Computed values

Within HSE06+D3(BJ), TiCu2Cl6 (R3, rhombohedral) is found to have a heat of formation of -1.2 eV per atom.
Within HSE06 hybrid DFT, CuAlS2 (C2) (remark: doubtful: it includes the strain energy of another functional's geometry) is found to have a heat of formation of -0.8 eV per atom.
Within HSE06 hybrid DFT, TaNb2Mo3Al2 (C2) is found to have a heat of formation of -0.3 eV per atom.
Al2In3PSb4 (R3m, rhombohedral) was studied in r2SCAN+SOC, where its heat of formation equals -0.3 eV per atom.
Within SevenNet-l3i5 (machine-learned potential), AlPt2Lu2 (Immm, orthorhombic) is found to have a heat of formation of -1.2 eV per atom.
SnZn4AuCuLa2Ge (Amm2, orthorhombic) was studied in HSE06 hybrid DFT, where its heat of formation equals -0.6 eV per atom.
Sr4Ag3LiAs4 (I-42m, tetragonal) was studied in SOGGA, where its heat of formation equals -0.8 eV per atom.
CdRb4P2 (R-3m, rhombohedral) was studied in optB88-vdW, where its heat of formation equals -0.5 eV per atom.
AgYAs (P6_3/mmc, hexagonal) was studied in DFT-LDA, where its heat of formation equals -0.8 eV per atom.
VTaZrSi6 (P2, monoclinic) was studied in BLYP, where its heat of formation equals -0.1 eV per atom.
ZnBeSi2As4 (I-4, tetragonal) was studied in DFT (PBEsol), where its heat of formation equals -0.2 eV per atom.
Within r2SCAN+SOC, CaMgAuAl (Cmc21) is found to have a heat of formation of -0.6 eV per atom.